First-principles data

TaSe2 (space group R-3m, rhombohedral), ε_biax = +3% in the (0001) plane | optPBE-vdW | D(E) averaged from about 0.2 eV below to about 0.2 eV above E_F 0.673 states/eV per atom | Fermi-surface average of v_F 4.092 10⁵ m/s | strain energy 17.19 meV/atom | average in-plane stress (tensile positive) 3.720 GPa
SrCuBi (space group P-6m2) | DFT-LDA | D(E) averaged from about 0.2 eV below to about 0.2 eV above E_F 0.268 states/eV per atom | Fermi-surface average of v_F 3.845 10⁵ m/s